First-principles data

Ca4AuAg2 (R-3m), Pt substituting for Ag, 1 in 8 | r²SCAN+D3(BJ)-ATM+SOC (remark: doubtful: it includes the strain energy of another functional's geometry) | ΔE_sub: -1.63 eV
AlGaYLa (F-43m, No. 216), Ge substitutional on Al (Ge(Al)), site fraction 1/16 | MACE-MPA-0 (machine-learned potential) | ΔE_sub: -0.71 eV
BiLa₃O₆ (R-3, No. 148), Br substitutional on O (Br(O)) (site 2 of 2), site fraction 1/24 | HSE06 | ΔE_sub: 2.56 eV
BeZnSi2P4 (I-4), Ga substituting for Zn, 1 in 4 | HSE06 (remark: doubtful: it includes the strain energy of another functional's geometry) | ΔE_sub: 0.96 eV
TiCu₂AgS₄ (I-42m, No. 121), Br substitutional on S (Br(S)), site fraction 1/16 | r²SCAN+SOC (remark: doubtful: it includes the strain energy of another functional's geometry) | ΔE_sub: -0.68 eV
AlGa₅As₅Sb (Cm, No. 8), S substitutional on Sb (S(Sb)), site fraction 1/4 | LDA (remark: doubtful: it includes the strain energy of another functional's geometry) | ΔE_sub: -0.89 eV
InPd₂Yb₂ (P4/mbm, No. 127), Pb substitutional on In (Pb(In)), site fraction 1/6 | HSE06 | ΔE_sub: 0.14 eV
BaSrSnO4 (Cmcm), La substituting for Sr, 1 in 6 | r²SCAN+rVV10 (remark: doubtful: it includes the strain energy of another functional's geometry) | ΔE_sub: 0.29 eV